Simulation summary

We ran DFT-r2SCAN on Zn$_{3}$Y in Cmcm, No. 63 and found that its field gradient Vzz (Y) is 2.43 ×10²¹ V/m² and its field gradient's asymmetry (Y) is 0.32.
When Ga7AlSb8 in F-43m is calculated with DFT-HSE06, the computed band gap is 0.93 eV.
We ran DFT-r2SCAN on Ga$_{2}$Cu$_{4}$La$_{3}$ in C2/m, No. 12 and found that its mean Bader basin volume (La) is 22.8 Å³, its mean Bader basin volume (Cu) is 19.7 Å³ and its mean Bader basin volume (Ga) is 21.3 Å³.
We ran DFT-r2SCAN on RbNbO$_{8}$P$_{2}$ in P2$_{1}$/c, No. 14 and found that its electrons per atom (filled shells, Rb 4p) is 6.0, its band centre from the valence band top (filled shells, Rb 4p) is -7.74 eV, its electrons per atom (filled shells, Nb 4d) is 2.6, its band centre from the valence band top (filled shells, Nb 4d) is -3.41 eV, its electrons per atom (filled shells, P 3p) is 1.1 and its band centre from the valence band top (filled shells, P 3p) is -5.07 eV.
We ran r²SCAN+rVV10 shifted to the HSE06 gap on ScTlNa$_{2}$Br$_{6}$ in R3, No. 146 and found that its onset of direct absorption at 1 per μm is 4.08 eV, its computed onset above band gap is 0.10 eV, its onset of direct absorption at 10 per μm is 4.10 eV, its direct absorption at 589 nm is 0.00 per μm and its efficiency of an ideal solar cell 0.5 μm thick by direct absorption is 0.0 %.
When V$_{6}$Fe$_{4}$Cu$_{3}$O$_{24}$ in P1, No. 1 is calculated with r²SCAN+U, the electron density of states mass is 11 m_e, the effective density of conduction states at 300 K is 8.9e+20 per cm³, the distance to the next conduction band of its spin is 0.16 eV, the distance to the conduction bottom of the other spin is 0.19 eV, the hole mass is 19 m_e and the hole density of states mass is 10 m_e.
When Co$_{4}$Fe in I4/mmm, No. 139 is calculated with DFT-r2SCAN, the nearest neighbours (Co–Co) is 2.41 Å and the nearest neighbours (Fe–Co) is 2.44 Å.
When RhAuS$_{2}$ in R$\bar{3}$m, No. 166 is calculated with r²SCAN shifted to the HSE06 gap, the refractive index at long wavelengths is 3.24, the electronic permittivity is 10.5, the refractive index at 589 nm is 3.81, the birefringence at long wavelengths is 0.227, the birefringence at 589 nm is 0.475 and the onset of direct absorption at 1 per μm is 2.34 eV.